First-principles data

ferroelectric orthorhombic hafnium dioxide, complex of a Sc dopant on a Hf site and a Sc dopant on a Hf site
functional: r²SCAN
remark: the host may rearrange around Sc_Hf–Sc_Hf(+1); the host may rearrange around Sc_Hf(+1)
complex binding energy ((Sc_Hf–Sc_Hf)• from Sc_Hf× + Sc_Hf•, positive if bound): 0.63 eV